With r²SCAN with spin–orbit coupling, we obtain for BaAc2PtO5 (space group P4/mbm) a SOC-induced valence-band spin splitting of 0.00 meV, a k-linear spin-splitting coefficient of the valence band of 0.00 eV Å, a spin-orbit-induced spin splitting in the conduction band of 0.00 meV and a conduction-band spin-splitting coefficient α of 0.00 eV Å. With r²SCAN with spin–orbit coupling, we obtain for Pb2P2O7 (space group P-1) a SOC-induced valence-band spin splitting of 0.00 meV, a k-linear spin-splitting coefficient of the valence band of 0.00 eV Å, a spin-orbit-induced spin splitting in the conduction band of 0.00 meV and a conduction-band spin-splitting coefficient α of 0.00 eV Å. With r²SCAN with spin–orbit coupling, we obtain for HgBeS2 (space group Pna21) a SOC-induced valence-band spin splitting of 7 meV, a k-linear spin-splitting coefficient of the valence band of 0.11 eV Å and a spin-orbit-induced spin splitting in the conduction band of 0.00 meV. Calculations on SrAl2Se4 (space group Cccm) with r²SCAN with spin–orbit coupling yield a SOC-induced valence-band spin splitting of 0.00 meV, a k-linear spin-splitting coefficient of the valence band of 0.00 eV Å, a spin-orbit-induced spin splitting in the conduction band of 0.00 meV and a conduction-band spin-splitting coefficient α of 0.00 eV Å. With r²SCAN with spin–orbit coupling, we obtain for 2H-AgInO2 (space group P63/mmc) a SOC-induced valence-band spin splitting of 0.00 meV, a k-linear spin-splitting coefficient of the valence band of 0.00 eV Å, a spin-orbit-induced spin splitting in the conduction band of 0.00 meV and a conduction-band spin-splitting coefficient α of 0.00 eV Å. Calculations on C16H24N6O6S2 (space group P-1) with r²SCAN with spin–orbit coupling yield a SOC-induced valence-band spin splitting of 0.00 meV, a k-linear spin-splitting coefficient of the valence band of 0.00 eV Å, a spin-orbit-induced spin splitting in the conduction band of 0.00 meV and a conduction-band spin-splitting coefficient α of 0.00 eV Å. Calculations on Cs2PdHg2H4 (space group I4/mmm) with r²SCAN with spin–orbit coupling yield a SOC-induced valence-band spin splitting of 0.00 meV, a k-linear spin-splitting coefficient of the valence band of 0.00 eV Å, a spin-orbit-induced spin splitting in the conduction band of 0.00 meV and a conduction-band spin-splitting coefficient α of 0.00 eV Å. With r²SCAN with spin–orbit coupling, we obtain for C7H7BrN2S (space group P-1) a SOC-induced valence-band spin splitting of 0.00 meV, a k-linear spin-splitting coefficient of the valence band of 0.00 eV Å, a spin-orbit-induced spin splitting in the conduction band of 0.00 meV and a conduction-band spin-splitting coefficient α of 0.00 eV Å.